DFT results

At the r2SCAN meta-GGA level, Sc2ZrRu3 (space group P-3m1) shows a net spin moment of 0.0 Bohr magnetons per atom.

According to r2SCAN meta-GGA, ScNb3O6 (space group P6322) has a static relative permittivity of 14.

According to HSE06 hybrid DFT, RuIr2 (space group Pnma) has a V/N of 14 Å3/atom.

According to r2SCAN+rVV10, the (0001) surface of CsTaBr6 (cesium hexabromotantalate(V)) (space group R-3) has a surface formation energy of 0.2 J/m2.

At the HSE06 hybrid DFT level, MgIn2P12N22 (space group Pm) shows a V/N of 11 Å3/atom.

According to HSEsol, Hg3Ga2S2Cl4 (space group C2/m) (remark: without LO-TO splitting) has a highest-frequency Γ mode without LO–TO splitting of 389 cm⁻¹.

At the r2SCAN+rVV10 level, Tb2CoGeO6 (space group R-3) (remark: 4f moments left out; the magnetic order is undecided) shows a net spin moment of 0.3 Bohr magnetons per atom.

According to r2SCAN+U, Cu2ZnO4 (space group I41/amd) has a crystal density of 5.59 g cm⁻³ and a formation energy ΔE_cp relative to the most competing phases of 75 meV/atom.